Simulation summary

Mn2Nb2O7 (C2/m), (021) surface, ending in O over O, from the bulk band edges by r2SCAN+U => electron affinity χ 4.44 eV
BaNb8O14 (Pbam), (110) facet, terminated by Ba2O2 over Nb, from the bulk band edges by DFT-HSE06 => electron affinity χ 2.35 eV
NaLuP2S6 (P-1), (011) facet, terminated by S over Na, from the bulk band edges by DFT-HSE06 => electron affinity χ 2.94 eV
CaBiO2F (P21/m), (10-1) facet, terminated by O over CaBi, from the bulk band edges by DFT-HSE06 => electron affinity χ 1.97 eV
LuCu2O4 (I41/a), (211) facet, terminated by LuO2 over Cu3O2, from the bulk band edges by DFT-r2SCAN => electron affinity χ 4.86 eV
Na2OsO4 (P-62m), (11-20) surface, ending in Na3O2 over O, from the bulk band edges by DFT-r2SCAN => electron affinity χ 3.40 eV
LaF3 (P63/mmc), (10-10) facet, terminated by half a layer of F over LaF2, from the bulk band edges by DFT-HSE06 => electron affinity χ 0.12 eV
MnSeO3 (P21/c), (011) facet, terminated by O over Mn and SeO2, from the bulk band edges by r2SCAN+U => electron affinity χ 1.97 eV
In4Se3 (Pnnm), (100) surface, ending in InSe2 over InSe, from the bulk band edges by DFT-HSE06 => electron affinity χ 4.92 eV
C8H40N4O16P4 (P21/c), (001) facet, terminated by H (out of HO) over H, C (out of CH2O), 2 H, H (out of HN), half a layer of C, N (out of HN), 2 H, H2O (out of CH2O), O, O (out of HO) and O, from the bulk band edges by r2SCAN+rVV10 => electron affinity χ -0.76 eV
CrCl2 (Pnnm), (110) facet, terminated by Cl over Cl and 2 Cr, from the bulk band edges by DFT-HSE06 => electron affinity χ 3.62 eV
Na3AlS3 (P21/c), (10-2) facet, terminated by Na over Na, from the bulk band edges by DFT-HSE06 => electron affinity χ 0.94 eV
Cu2CoSnSe4 (I-42m), (110) facet, terminated by Se over 2 Cu, from the bulk band edges by DFT-r2SCAN => electron affinity χ 5.10 eV
Pd2OCl2 (I41/amd), (101) facet, terminated by Cl over Pd, from the bulk band edges by DFT-HSE06 => electron affinity χ 4.82 eV
Ca3MnN3 (Cmcm), (111) facet, terminated by Ca over Ca and N, from the bulk band edges by DFT-r2SCAN => electron affinity χ 2.40 eV
Li8PbO6 (R-3), (2-1-16) surface, ending in O over Li3O2, from the bulk band edges by DFT-r2SCAN => electron affinity χ 2.35 eV
Ba2LaAlTe5 (Cmc21), (010) surface, ending in LaTe over Te, from the bulk band edges by DFT-HSE06 => electron affinity χ 3.60 eV
SeS (P1), (001) facet, terminated by half a layer of Se over Se, S and Se, from the bulk band edges by DFT-HSE06 => electron affinity χ 3.39 eV
AgGaSeS (Cc), (110) facet, terminated by Ag over Se, from the bulk band edges by DFT-r2SCAN => electron affinity χ 4.25 eV
RhAsO4 (I41md), (110) facet, terminated by 2 O over RhAs, from the bulk band edges by DFT-r2SCAN => electron affinity χ 6.19 eV
AgInMo2O8 (P-3m1), (10-11) facet, terminated by half a layer of Ag over O, from the bulk band edges by DFT-HSE06 => electron affinity χ 3.67 eV
BiMnO(PO4) (P21/c), (010) facet, terminated by O over O, from the bulk band edges by DFT-HSE06 => electron affinity χ 3.22 eV
Ce3BeCrS7 (P63), (10-11) facet, terminated by S over half a layer of S and Cr, from the bulk band edges by DFT-r2SCAN => electron affinity χ 4.97 eV
LaAgOS (P4/nmm), (102) facet, terminated by AgO over S, from the bulk band edges by DFT-r2SCAN => electron affinity χ 3.01 eV